compound, space group, method, magnetic moment [μB/atom]
YbSn, P4/mmm, r2SCAN+rVV10, 0.00